According to DFT-PBEsol, a (11-20) slab of YPt2Al in R-3m (thickness t = 6.5 Å) has a D(E) averaged from about 0.2 eV below to about 0.2 eV above EF of 0.494 states/eV per atom.

According to DFT-PBEsol, Cr substituting for W in WCo2Al in P4/mmm (1 in 8) has a D(E) averaged from about 0.4 eV below to about 0.4 eV above EF of 0.611 states/eV per atom.

According to DFT (r2SCAN), the (100) surface of Nb2Ti3C5 in C2/m (8.9 Å film) has a γ_surf of 3.9 J/m^2.

According to LAK, SnS2 in Fd-3m has a ΔHf of -0.5 eV/atom. In the lab, SnS2 (berndtite, P-3m1) shows a formation enthalpy of -40 kcal/mol.

According to PET-OMat-S (machine-learned potential), Rh3Co7 in P-6m2 has a VRH shear modulus G of 104.2 GPa, a VRH-averaged elastic modulus E of 262.5 GPa, an elastic constant C11 of 334.6 GPa, an elastic constant C12 of 116.3 GPa, an elastic constant C13 of 95.23 GPa and an elastic constant C33 of 355.2 GPa.

According to HSEsol, the (010) surface of Cs2In2As2O in C2/m (6.5 Å film) has an E_vac − E_VBM of 4.2 eV.

At the MS-PBEl level, a (110) slab of Mg8Bi in I4/mmm (thickness t = 13.7 Å) (remark: doubtful: it includes the strain energy of another functional's geometry) shows a γ_surf of 0.8 J/m^2.

According to DFT-PBEsol, Ag4BiSb in F-43m (remark: doubtful) has a D(E) averaged from about 0.4 eV below to about 0.4 eV above EF of 0.397 states/eV per atom.